Simulation summary

C12H5Cl5 (P-1) by r2SCAN+rVV10 => ΔEf -0.06 eV atom⁻¹
PdSn(BO3)2 (P-1) by DFT-r2SCAN => average partial charge on palladium by Bader partitioning 1.04 e, average partial charge on tin by Bader partitioning 2.66 e, average partial charge on boron by Bader partitioning 2.42 e, average partial charge on oxygen by Bader partitioning -1.42 e
K3Ti2Br9 (P2_1) by r2SCAN+U+rVV10 => effective electron mass at 19° to the a* axis 9.9 m_0, electron effective mass at 19° from the c axis 22 m_0
Y4N3S (P63/mmc) by DFT-r2SCAN (remark: metallic, and in good metals electrons carry most of the heat) => bulk/shear modulus ratio 1.43, vl 7.10 km s⁻¹, transverse sound velocity 4.27 km s⁻¹, average speed of sound 4.72 km s⁻¹, ΘD 556 K, lower limit of lattice thermal conductivity 1.4 W/m-K
LaFeAl4 (Pmma) by DFT-r2SCAN => ΔEf -0.38 eV atom⁻¹
LiBiW2O8 (P2/c) by DFT-r2SCAN => volume per atom 12.7 A^3/atom
K2Mn(OH)6 (R-3) by DFT-HSE06 => theoretical band-gap energy 4.61 eV
Pd2Pt3B2 (C2/m) by DFT-r2SCAN => imaginary part of the dielectric constant due to interband transitions at 3 eV 11, imaginary part of the dielectric constant due to interband transitions at 5 eV 6.8
ZrVTe4 (P2/m) by r2SCAN+rVV10 => nearest-neighbour bond length d(V–Te) 2.75 Å, nearest-neighbour bond length d(Zr–Te) 2.87 Å
C7H4BrF2NO (P2_12_12_1) by DFT-HSE06 => theoretical band-gap energy 4.92 eV
Rh3BSb (P-1) by DFT-r2SCAN => electronic DOS at the Fermi energy 0.32 per eV per atom
C14H4S12 (P-1) by r2SCAN + SOC => spin splitting ΔEVB 0.00 meV, valence-band spin-splitting coefficient α 0.00 eV Å, spin splitting of the conduction band 0.00 meV, spin-splitting strength α in the conduction band 0.00 eV Å
SrPtSb (I4_1md) by r2SCAN+rVV10 => imaginary part of the dielectric constant due to interband transitions at 0.5 eV 35, imaginary part of the dielectric constant due to interband transitions at 0.75 eV 14, imaginary part of the dielectric constant due to interband transitions at 1 eV 15, imaginary part of the dielectric constant due to interband transitions at 1.25 eV 7.4, imaginary part of the dielectric constant due to interband transitions at 1.5 eV 16, imaginary part of the dielectric constant due to interband transitions at 2 eV 13
Ca5Ni15B4 (P6_3/mmc) by DFT-r2SCAN => plasma frequency 2.18 eV, RMS Fermi velocity 2.39 ×10⁵ m/s, figure of merit ρ0λ 27.2 ×10⁻¹⁶ Ω m², ħω_p,min 1.98 eV, maximum plasma frequency 2.53 eV, ρλ product along the best axis 21.7 ×10⁻¹⁶ Ω m²
Li8NpO6 (R-3) by r2SCAN+U => net magnetic moment μ 0.20 μ_B/atom
LaSnSb (Cmcm) by r2SCAN+rVV10 => average partial charge on lanthanum by Bader partitioning 1.37 e, average partial charge on tin by Bader partitioning -0.49 e, average partial charge on antimony by Bader partitioning -0.88 e
NdNiO3 (Pnma) by r2SCAN+U => imaginary part of the dielectric constant due to interband transitions at 0.5 eV 4.4, imaginary part of the dielectric constant due to interband transitions at 0.75 eV 5.1, imaginary part of the dielectric constant due to interband transitions at 1 eV 7.8, imaginary part of the dielectric constant due to interband transitions at 1.25 eV 8.0, imaginary part of the dielectric constant due to interband transitions at 1.5 eV 5.8, imaginary part of the dielectric constant due to interband transitions at 2 eV 3.4
KGe2Se4 (Cm) by r2SCAN+rVV10 shifted to the HSE06 gap => long-wavelength index of refraction 2.47, high-frequency dielectric constant ε∞ 6.09, optical constant n at 589 nm 2.69, optical anisotropy Δn in the long-wavelength limit 0.110, birefringence at 589 nm 0.159, E_onset (direct absorption, α = 1/μm) 2.58 eV
ordered LaMg0.5Zn1.5Au2 (P-4m2) by DFT-r2SCAN => unscreened Drude plasma energy 4.80 eV, lowest unscreened intraband plasma energy over electric-field directions 3.95 eV, lowest volume plasmon energy Ep 10.57 eV, plasmonic quality factor −ε1/ε2 at 633 nm 0.79, percentage of solar radiation absorbed by an opaque slab 31 %, daylight transmittance of a 10 nm film 39 %
KBe2AsH2 (Cmcm) by r2SCAN shifted to the HSE06 gap => long-wavelength index of refraction 2.12, high-frequency dielectric constant ε∞ 4.51, optical constant n at 589 nm 2.22, optical anisotropy Δn in the long-wavelength limit 0.133, birefringence at 589 nm 0.166, constringence 16
Fr4Be3O5 (C2/c) by DFT-r2SCAN => ΔEf -2.05 eV atom⁻¹
TiTaCrRh (P4mm) by DFT-r2SCAN => theoretical SOC-corrected band gap 0.00 eV
Rb3K2NaI6 (C2/m) by r2SCAN+rVV10 => average volume of rubidium atoms by Bader partitioning 30.3 Å^3, average volume of potassium atoms by Bader partitioning 22.7 Å^3, average volume of sodium atoms by Bader partitioning 11.2 Å^3, average volume of iodine atoms by Bader partitioning 62.5 Å^3
Fe3InSn5 (P6/mmm) by DFT-r2SCAN => plasma frequency 4.25 eV, RMS Fermi velocity 6.51 ×10⁵ m/s, figure of merit ρ0λ 20.2 ×10⁻¹⁶ Ω m², ħω_p,min 4.07 eV, maximum plasma frequency 4.33 eV, ρλ product along the best axis 18.4 ×10⁻¹⁶ Ω m²
AgNi2F6 (P4_2/mnm) by r2SCAN+U => DOS effective mass md* of the conduction band 4.0 m_0, effective density of states for electrons at T = 300 K 2e+20 cm^-3, spacing of the two lowest conduction bands in the spin channel of the CBM 3.75 eV, hole eff. mass 48 m_0, DOS effective mass m*_DOS (holes) 22 m_0, effective density of states in the valence band at 300 K 2.6e+21 cm^-3
Sr2Au3In6 (P-62m) by DFT-r2SCAN => average volume of strontium atoms by Bader partitioning 20.6 Å^3, average volume of gold atoms by Bader partitioning 31.2 Å^3, average volume of indium atoms by Bader partitioning 25.2 Å^3
Mg14ZnGa (Amm2) by DFT-r2SCAN => average volume of magnesium atoms by Bader partitioning 14.2 Å^3, average volume of zinc atoms by Bader partitioning 45.2 Å^3, average volume of gallium atoms by Bader partitioning 45.0 Å^3
Co7Pd (Fm-3m) by DFT-r2SCAN => spectral position of the reflectivity minimum 520 nm, reflectance at the dip minimum 59 %
Ni3Te4Se2 (C2/m) by DFT-r2SCAN => number of electrons in occupied 3d states per Ni atom 8.8, centre of gravity of the occupied Ni 3d states with respect to the Fermi energy -2.49 eV, number of electrons in occupied 5s states per Te atom 1.9, centre of gravity of the occupied Te 5s states with respect to the Fermi energy -12.00 eV, number of electrons in occupied 5p states per Te atom 4.1, centre of gravity of the occupied Te 5p states with respect to the Fermi energy -3.94 eV
HfPtSn (F-43m) by DFT-r2SCAN => ΔEf -1.08 eV atom⁻¹
K3AgNi2F9 (C2/m) by r2SCAN+U => energy above the ground-state hull 15 meV per atom, density 4.07 g cm⁻³
Ag2ZrSeS2 (C2/m) by DFT-r2SCAN => Vzz(Zr) -5.05 ×10²¹ V/m², ηQ(Zr) 0.99, abs(CQ) for Zr 21.5 MHz, highest Zr NQR frequency 5.70 MHz, Vzz(Se) 8.50 ×10²¹ V/m², ηQ(Se) 0.78